Calculated properties

LAK + defect scattering theory run on Cu3Al (Pmmn, orthorhombic), carbon interstitial neighboring a copper vacancy, copper vacancy on 2b, setting with a < b (remark: not checked against measurements) finished: orientationally averaged specific residual resistivity (dilute limit) = 12.7 μΩ cm per at.%
PBEsol + defect scattering theory run on Ti5Si3 (P63/mcm), interstitial N next to a vacancy of Ti, vacancy on the 6g Ti site, in a hole beside the vacant site (remark: not checked against measurements; only the initial slope, as a whole at.% may add far less; probably only metastable against splitting into two defects) finished: orientationally averaged specific residual resistivity (dilute limit) = 84.5 μΩ cm per at.%
PBEsol + defect scattering theory run on Al6Re (Cmcm), interstitial Cl (remark: not checked against measurements; only the initial slope, as a whole at.% may add far less; a host atom left its site as it relaxed) finished: orientationally averaged specific residual resistivity (dilute limit) = 45.4 μΩ cm per at.%